DFT results

The reaction O-H* + Y(MeCp)3 → O-Y(MeCp)2* + MeCpH (Y(MeCp)3 = tris(methylcyclopentadienyl)yttrium) at a full inhibitor layer of butanethiol (bound by BuSH + OH* → C4H9S* + H2O; 3.3 per nm²) on amorphous HfO2 with 6.7 OH per nm² (1.19 nm² cell) was studied in r2SCAN+rVV10 (remark: not checked against measurements; a spectator ligand has slipped on or left its metal; a surface atom is drawn up, over an unknown barrier; an unconfirmed saddle; one patch of a glass that a learned potential made), where its energy of the transition state with respect to the separated reactants equals 1.29 eV and its ΔE_TS, inhibited minus uninhibited surface, each at its best site equals 2.28 eV.
Within optB88-vdW//r2SCAN+rVV10, the reaction [C5H7O2]* + RuCpEt(CO)2 → [C5H7O2]Ru(C5H5)Et(CO)* + CO (RuCpEt(CO)2 = dicarbonyl(cyclopentadienyl)(ethyl)ruthenium) at a full inhibitor layer of acetylacetone (enol) (bound by Hacac → C5H7O2* + ½ H2; 3.4 per nm²), less one molecule per cell, on bare TiN(100) (1.78 nm² cell) (remark: not checked against measurements; from a constrained structure, not a true saddle; other bonds change too) is found to have an energy of the transition state with respect to the separated reactants of 2.57 eV.
Within optB88-vdW//r2SCAN+rVV10, the reaction Ru(EtCp)2 → C14H17Ru* + H* (by C-H scission; Ru(EtCp)2 = bis(ethylcyclopentadienyl)ruthenium) at a full inhibitor layer of pinacolborane (bound by HBpin → BC6H12O2* + ½ H2; 2.5 per nm²) on bare Ru(0001) (1.57 nm² cell) (remark: not checked against measurements) is found to have an energy of the transition state with respect to the separated reactants of 1.28 eV, a ΔE‡ (from the adsorbed state) of 2.09 eV, a ΔE_TS, inhibited minus uninhibited surface, each at its best site of 2.96 eV and a final-state energy with products adsorbed, relative to reactants at infinite separation of 0.61 eV.
Within r2SCAN+rVV10, the reaction Hf(OtBu)4 → C16H35HfO4* + H* (by C-H scission; Hf(OtBu)4 = tetrakis(tert-butoxo)hafnium) at a full inhibitor layer of butanethiol (bound by BuSH → C4H9S* + ½ H2; 6.1 per nm²), less one molecule per cell, on W (110), bare (1.48 nm² cell) (remark: not checked against measurements; the reference layer relaxed to a lower form) is found to have an energy of the transition state with respect to the separated reactants of 1.91 eV, a ΔE‡ (from the adsorbed state) of 2.85 eV, a ΔE_TS, inhibited minus uninhibited surface, each at its best site of 4.82 eV and a final-state energy with products adsorbed, relative to reactants at infinite separation of 1.18 eV.
The reaction O-H* + MoO2Cl2 → O-MoO2Cl* + HCl at a full inhibitor layer of butylphosphonic acid (bound by BuPO3H2 → PC4H10O3* + H*; 2.8 per nm²), less one molecule per cell, on OH-covered wurtzite CoO(0001) (5.7 bridging OH/nm²) as a model for the native oxide on Co (1.40 nm² cell) was studied in rev-vdW-DF2//r2SCAN+rVV10 (remark: not checked against measurements; this method nearly closes the oxide's gap), where its energy of the transition state with respect to the separated reactants equals -1.16 eV, its ΔE‡ (from the adsorbed state) equals 0.68 eV, its ΔE_TS, inhibited minus uninhibited surface, each at its best site equals 0.11 eV, its final-state energy with products adsorbed, relative to reactants at infinite separation equals -1.29 eV and its energy of the separated products relative to the separated reactants equals -0.94 eV.
The reaction HfCp(NMe2)3 → Hf(C5H5)(NMe2)2* + NMe2* (HfCp(NMe2)3 = (cyclopentadienyl)tris(dimethylamido)hafnium) at a full inhibitor layer of isopropanol (bound by iPrOH → C3H7O* + ½ H2; 3.4 per nm²), less one molecule per cell, on Cu (111), bare (1.48 nm² cell) was studied in r2SCAN+rVV10 (remark: not checked against measurements; a lower path may exist; the inhibitors move aside, over an unknown barrier), where its energy of the transition state with respect to the separated reactants equals 1.36 eV, its ΔE‡ (from the adsorbed state) equals 2.46 eV and its ΔE_TS, inhibited minus uninhibited surface, each at its best site equals 2.13 eV.
The reaction [C4H12NSi]* + Mo(MeCp)(CO)2(NO) → [C4H12NSi]Mo(MeCp)(CO)(NO)* + CO (Mo(MeCp)(CO)2(NO) = dicarbonyl(methylcyclopentadienyl)(nitrosyl)molybdenum) at a full inhibitor layer of bis(dimethylamino)dimethylsilane (bound by SiMe2(NMe2)2 + H* → SiC4H12N* + C2H7N; 2.1 per nm²), less one molecule per cell, on amorphous SiO2 with 4.1 OH/nm² (1.45 nm² cell) was studied in rev-vdW-DF2//r2SCAN+rVV10 (remark: not checked against measurements; an unconfirmed saddle; one patch of a glass that a learned potential made; the reference layer relaxed to a lower form; the slab has a lower form), where its energy of the transition state with respect to the separated reactants equals 1.55 eV and its ΔE‡ (from the adsorbed state) equals 2.21 eV.
Within HSE06-D3(BJ)//r2SCAN+rVV10, the reaction O-H* + MoCl5 → O-MoCl4* + HCl at a full inhibitor layer of (dimethylamino)trimethylsilane (bound by SiMe3(NMe2) + H* → SiC3H9* + C2H7N; 2.3 per nm²), less one molecule per cell, on hydroxylated rutile SnO2(110) surface, terminal OH density 4.7 nm⁻² and bridging OH density 4.7 nm⁻² (1.29 nm² cell) (remark: not checked against measurements; sensitive to the slab's thickness) is found to have an energy of the transition state with respect to the separated reactants of -0.75 eV, a ΔE‡ (from the adsorbed state) of 0.84 eV, a ΔE_TS, inhibited minus uninhibited surface, each at its best site of 0.77 eV, a final-state energy with products adsorbed, relative to reactants at infinite separation of -1.75 eV and an energy of the separated products relative to the separated reactants of -1.49 eV.
The reaction O-[C5H10F3Si]* + MoO2Cl2 → O-MoO2Cl* + [C5H10F3Si]Cl at a full inhibitor layer of (dimethylamino)dimethyl(3,3,3-trifluoropropyl)silane (bound by SiMe2(C2H4CF3)(NMe2) + H* → SiC5H10F3* + C2H7N; 1.8 per nm²), less one molecule per cell, on amorphous Al2O3 with 7.2 OH/nm² (1.11 nm² cell) was studied in r2SCAN+rVV10 (remark: not checked against measurements; one patch of a glass that a learned potential made; the slab has a lower form), where its energy of the transition state with respect to the separated reactants equals 0.13 eV, its ΔE‡ (from the adsorbed state) equals 1.65 eV, its final-state energy with products adsorbed, relative to reactants at infinite separation equals -1.01 eV and its energy of the separated products relative to the separated reactants equals -0.38 eV.
Within r2SCAN+rVV10, the reaction [C4H9S]* + AlCl3 → Cl* + [C4H9S]AlCl2* at a full inhibitor layer of butanethiol (bound by BuSH → C4H9S* + ½ H2; 5.9 per nm²), less one molecule per cell, on bare Mo(110) (1.54 nm² cell) (remark: not checked against measurements; the top may be a constrained point on the way into the layer) is found to have an energy of the transition state with respect to the separated reactants of -0.08 eV.
Within HSE06-D3(BJ)//r2SCAN+rVV10, the reaction Ru(EtCp)2 → C14H17Ru* + H* (by C-H scission; Ru(EtCp)2 = bis(ethylcyclopentadienyl)ruthenium) at a full inhibitor layer of ethanol (bound by EtOH + OH* → C2H5O* + H2O; 3.4 per nm²), less one molecule per cell, on a-MoO3 surface (4.1 OH nm⁻²) representing the native oxide of molybdenum (1.46 nm² cell) (remark: not checked against measurements; from a constrained structure, not a true saddle; its electronic state is in doubt; one patch of a glass that a learned potential made) is found to have an energy of the transition state with respect to the separated reactants of 0.13 eV and a ΔE_TS, inhibited minus uninhibited surface, each at its best site of 0.14 eV.